DFT results

[r2SCAN] Hf2Co (P-3m1) (remark: doubtful): min. optical phonon freq. at Γ (imag. as negative) = -132.3 1/cm
[WC] LaRh2GaGe (I4mm): calculated energy band gap = 0.0 eV
[GFN1-xTB (tight binding)] AlB3PNAs2 (Cm, monoclinic): calculated energy band gap = 0.4 eV
[LDA+U] NaErO2 (I41/amd, tetragonal): highest spin moment of any atom = 2.943 μB